W(110) (clean surface), surface W atom (bonded to 10 W, and to O of the adsorbate; level with the adsorbate-free surface's top heavy atom; one of 2 alike) beside the adsorbed product of the step OH* → O* + H* (earlier: OH is adsorbed alone), adsorbed at an areal density of 0.88/nm² / PBEsol ΔSCF on r2SCAN+rVV10 geometries (remark: its lab check passed, but had no case like this; the product may have lower forms) / BE(W 4f7/2) relative to the Fermi edge with single-line experimental calibration: 31.31 eV / W 4f7/2 core-level shift with respect to the substrate line: -0.08 eV